Crystal & Symmetry & System & Method & Result & measured \\
\hline
KW$_3$Si$_6$ & C2/m & - & r2SCAN+rVV10 & density 6.66 g/cc; energy relative to the most stable decomposition products 101 meV/atom; E$_{coh}$ 5.70 eV/atom; density of states at the Fermi energy 0.24 per eV per atom & - \\
HfTe$_8$Cl$_6$ & P$\bar{1}$ & - & r2SCAN+rVV10 & density 4.85 g/cc; energy relative to the most stable decomposition products 3 meV/atom; E$_{coh}$ 3.16 eV/atom & - \\
PbSn$_2$(SO$_4$)$_2$(SeO$_4$)$_4$ & P$\bar{1}$ & - & r2SCAN+rVV10 & density 4.45 g/cc; E$_{coh}$ 3.92 eV/atom & - \\
famatinite (Cu$_3$SbS$_4$) & - & - & r2SCAN & density 4.72 g/cc; energy relative to the most stable decomposition products 15 meV/atom; E$_{coh}$ 3.57 eV/atom & density 4.687 g/cm³ (famatinite, 299 K, X-ray density) \\
Mn$_4$GaB$_4$ & Immm & - & r2SCAN & density 6.61 g/cc; energy relative to the most stable decomposition products 84 meV/atom; E$_{coh}$ 4.82 eV/atom; density of states at the Fermi energy 0.34 per eV per atom & - \\
Pr$_2$Ti$_2$O$_5$S$_2$ & I4/mmm & - & r2SCAN & density 4.95 g/cc; energy relative to the most stable decomposition products -16 meV/atom & - \\
HfNbS$_4$ & P2/m & - & r2SCAN+rVV10 & density 5.32 g/cc; energy relative to the most stable decomposition products 64 meV/atom; E$_{coh}$ 5.75 eV/atom; density of states at the Fermi energy 0.39 per eV per atom & - \\
Cs$_6$Ag$_2$Ta$_3$Te$_{12}$ & Fddd & spin-unpolarized & r2SCAN+rVV10 & density 5.36 g/cc; E$_{coh}$ 3.65 eV/atom; density of states at the Fermi energy 0.471 per eV per atom & - \\
Mg$_2$HfTi$_2$CN$_4$ & C2/m & - & r2SCAN & density 6.23 g/cc; energy relative to the most stable decomposition products 131 meV/atom; E$_{coh}$ 5.97 eV/atom; density of states at the Fermi energy 0.02 per eV per atom & - \\
NaNd$_3$CuHf(SO$_4$)$_4$(TeO$_3$)$_4$ & P1 & - & r2SCAN+U & density 5.03 g/cc; energy relative to the most stable decomposition products 42 meV/atom & - \\
LiMnO2 & I41/a & - & r2SCAN+U & density 4.24 g/cc; energy relative to the most stable decomposition products 37 meV/atom & LiMnO2 (orthorhombic, Pmmn): density 4.2 g/cm³ \\
WO3 & Pmn21 & - & r2SCAN & density 6.35 g/cc; energy relative to the most stable decomposition products 8 meV/atom; E$_{coh}$ 6.43 eV/atom & WO3 (P21/c): density 7.16 g/cm³, cohesive energy 2439.8 kJ/mol (enthalpy of atomisation at 298.15 K) \\
ReOs2Ir & Cmcm & - & r2SCAN & density 22.27 g/cc; energy relative to the most stable decomposition products -9 meV/atom; E$_{coh}$ 7.89 eV/atom; density of states at the Fermi energy 0.50 per eV per atom & - \\
Mg$_4$CoV$_3$P$_{16}$O$_{48}$ & P1 & - & r2SCAN+U & density 3.02 g/cc; energy relative to the most stable decomposition products 8 meV/atom & - \\
BaMg2Au4 & I4/mmm & - & r2SCAN & density 10.69 g/cc; energy relative to the most stable decomposition products 64 meV/atom; E$_{coh}$ 3.37 eV/atom; density of states at the Fermi energy 0.30 per eV per atom & - \\
LaVC2 & Pnma & - & r2SCAN & density 6.34 g/cc; energy relative to the most stable decomposition products 152 meV/atom; E$_{coh}$ 6.27 eV/atom; density of states at the Fermi energy 0.08 per eV per atom & - \\
Zn$_{15}$SnTe$_{16}$ & I$\bar{4}$3m & - & r2SCAN+rVV10 & density 5.61 g/cc; energy relative to the most stable decomposition products 45 meV/atom; E$_{coh}$ 2.60 eV/atom & - \\
Li$_2$Ti$_3$N$_4$ & R$\bar{3}$m & - & r2SCAN & density 4.35 g/cc; energy relative to the most stable decomposition products 31 meV/atom; E$_{coh}$ 5.58 eV/atom; density of states at the Fermi energy 0.29 per eV per atom & - \\
YbSc$_4$O$_6$ & Cmcm & - & PBEsol & density 5.98 g/cc; energy relative to the most stable decomposition products 17 meV/atom; density of states at the Fermi energy 0.35 per eV per atom & - \\
TaNb$_2$MoIr$_2$Pt$_6$ & Pmm2 & - & r2SCAN & density 18.07 g/cc; E$_{coh}$ 6.87 eV/atom; density of states at the Fermi energy 0.541 per eV per atom & - \\
SrBe$_2$BO$_4$F & P31c & - & r2SCAN & density 4.16 g/cc; energy relative to the most stable decomposition products 124 meV/atom; E$_{coh}$ 6.15 eV/atom & - \\
Ca$_7$Cu$_{16}$CoO$_{32}$ & P1 & - & r2SCAN+U & density 5.15 g/cc; energy relative to the most stable decomposition products 25 meV/atom & - \\
Ti$_3$CuO & Cmcm & - & r2SCAN & density 5.71 g/cc; energy relative to the most stable decomposition products 27 meV/atom; E$_{coh}$ 5.41 eV/atom; density of states at the Fermi energy 0.74 per eV per atom & - \\
Mn$_2$Al$_3$Si$_2$ & Cm & - & r2SCAN & density 4.45 g/cc; energy relative to the most stable decomposition products 130 meV/atom; E$_{coh}$ 3.94 eV/atom; density of states at the Fermi energy 0.28 per eV per atom & - \\
YPd5Ag2Hg2 & Cmmm & - & r2SCAN & density 11.69 g/cc; E$_{coh}$ 3.54 eV/atom; density of states at the Fermi energy 0.259 per eV per atom & - \\
Cs$_2$RbCuWTeS$_4$ & P2$_1$/m & - & r2SCAN+rVV10 & density 4.12 g/cc; E$_{coh}$ 3.98 eV/atom & - \\
Ba26YO26N & Fm-3m & - & r2SCAN0 & density 6.05 g/cc & - \\
Rh$_2$TiIn & C2/m & - & r2SCAN & density 9.82 g/cc; E$_{coh}$ 5.22 eV/atom; density of states at the Fermi energy 0.268 per eV per atom & - \\
WCoB & Pnma & - & r2SCAN & density 13.94 g/cc; energy relative to the most stable decomposition products -18 meV/atom; E$_{coh}$ 6.65 eV/atom; density of states at the Fermi energy 0.20 per eV per atom & density 13.69 g/cm³ \\
Co$_4$N & Pm$\bar{3}$m & - & r2SCAN & density 8.16 g/cc; energy relative to the most stable decomposition products 94 meV/atom; E$_{coh}$ 4.65 eV/atom; density of states at the Fermi energy 0.98 per eV per atom & - \\
Ta2Al4C5 & R-3m & - & r2SCAN & density 7.13 g/cc; energy relative to the most stable decomposition products 44 meV/atom; E$_{coh}$ 6.56 eV/atom; density of states at the Fermi energy 0.13 per eV per atom & - \\
NiCuAl$_3$ & I4mm & - & r2SCAN & density 5.13 g/cc; energy relative to the most stable decomposition products 156 meV/atom; E$_{coh}$ 4.17 eV/atom; density of states at the Fermi energy 0.39 per eV per atom & - \\